Computed values

Within SevenNet-l3i5 (machine-learned potential), AuCu5Sn2 in No. 25 is found to have a formation energy per atom of 0.00 eV/atom.
Within PBEsol+DMFT, Co2Pt4AuCu in P4mm (-1.5% biaxial strain in the (110) plane) is found to have a maximum long-time d-shell magnetic moment in the paramagnetic phase of 1.418 μB, a maximum short-time (τ = 0) d-shell moment of 1.834 μB and a quasiparticle mass enhancement 1/Z of 2.616.
Rh2CoAl4 in P4/mmm was studied in WC, where its volume equals 14.2 Å³ per atom.
Within r2SCAN, Mg3ZnTi2Si2O12 in No. 1 (on the lattice of Mg3ZnGe2Si2O12) (remark: doubtful) is found to have a m_e* of 3.74 mₑ.
Within PET-MAD-S 1.6 (machine-learned potential), SrCaAs4 in C2/m is found to have a volume of 24.9 Å³ per atom.
Within HSE06, Pb5HgSe6 in C2/m is found to have a calculated direct band gap of 1.243 eV.
SrNbPSe2 in P4/mmm was studied in r2SCAN (remark: doubtful), where its D(E) averaged from about 0.2 eV below to about 0.2 eV above E_F equals 0.364 states/eV per atom.
Within N12-SX, BaPd2Te4 in No. 11 is found to have a calculated electronic band gap of 0.86 eV.
Within rVV10, YAuOS in No. 67 (+1% biaxial strain in the (001) plane) is found to have a calculated electronic band gap of 0.49 eV.
Within PBEsol, La3In3Se2S4 in No. 1 is found to have a volume of 28.4 Å³ per atom.
Within MACE-MPA-0 (machine-learned potential), HfFeAl5 in No. 123 is found to have a formation energy per atom of -0.40 eV/atom.
Within r²SCAN+D3(BJ), C9H5N in No. 2 (-1.5% biaxial strain in the (001) plane) is found to have a m_e* of 1.26 mₑ.
Within PET-OMat-S (machine-learned potential), YRhP in I41md is found to have a volume of 18.8 Å³ per atom.
Bi2YInO6 in No. 7 (+2.4% biaxial strain in the (001) plane) was studied in PET-OMat-S (machine-learned potential), where its total energy per atom referenced to zero strain equals 9.397 meV per atom and its mean in-plane stress σ_∥ (positive = tensile) equals 4.109 GPa.
Within r2SCAN, CoNiAl2 in No. 225 (on the lattice of NiAgAl2) is found to have an average nearest-neighbor distance of 2.619 Å and a mean bond length between the Co site and its 8 nearest neighbours of 2.619 Å.
Within PET-OMat-S (machine-learned potential), Ta6Al7 in No. 166 (-2% uniaxial strain along [11-20]) is found to have a volume of 16.1 Å³ per atom.